First-principles data

Calculations on the (010) surface plane of Cs3IrF6 [C2/m, monoclinic] (slab thickness = 12.8 Å) with HSEsol+SOC yield a conduction band minimum below the vacuum level of 1.21 eV.
With r2SCAN+D3(BJ), we obtain for the (11-20) surface of Ga5NP3As [R3m] (5.6 Å film) a conduction band minimum below the vacuum level of 4.69 eV.
With HSE06, we obtain for the (010) surface plane of KH2N [P2_12_12, orthorhombic] (slab thickness = 10.5 Å) a conduction band minimum below the vacuum level of 0.85 eV.
With PBEsol, we obtain for the (100) surface of LiBaGaP2 [C2/m] (5.4 Å film) a conduction band minimum below the vacuum level of 2.83 eV.
Calculations on the (11-20) surface plane of BeCd3S2Te2 [R3m, rhombohedral] (slab thickness = 10.5 Å) with PBEsol yield a conduction band minimum below the vacuum level of 4.10 eV.
Calculations on the (100) surface plane of Sr2Zn3As2O2 [I4/mmm, tetragonal] (slab thickness = 8.1 Å) with r2SCAN yield a conduction band minimum below the vacuum level of 3.08 eV.
With LDA, we obtain for the (11-20) surface plane of HgGaSbTe [R3m, rhombohedral] (slab thickness = 6.6 Å) a conduction band minimum below the vacuum level of 4.80 eV.
Calculations on the (010) surface plane of Na2PtTe2 [Cmc2_1, orthorhombic] (slab thickness = 11.4 Å) with BEEF-vdW yield a conduction band minimum below the vacuum level of 4.12 eV.
Calculations on the (010) surface plane of Cu2GeO3 [Cc, monoclinic] (slab thickness = 15.9 Å) with WC (remark: doubtful: the cells may differ in a second way, such as a distortion that only some of them made, so their differences needn't come from the stated change) yield a conduction band minimum below the vacuum level of 5.11 eV.
Calculations on the (11-20) surface of HfZr2SiC4 [P3m1] (3.4 Å film) with PBEsol yield a conduction band minimum below the vacuum level of 2.78 eV.
Calculations on a two-dimensional structure of NpI3 [Cmcm, orthorhombic] (layer count 2) with HSE06+D3(BJ) yield a conduction band minimum below the vacuum level of 3.83 eV.
Calculations on the (100) surface of Li2EuGeS4 [I-42m] (9.7 Å film) with PBEsol yield a conduction band minimum below the vacuum level of 4.26 eV.